Computed values

When TeMoO6 (P4mm) is calculated with DFT (PBE) (remark: doubtful), the frequency of the lowest Γ-point optical mode (negative values denote imaginary frequencies) is -102.7 1/cm.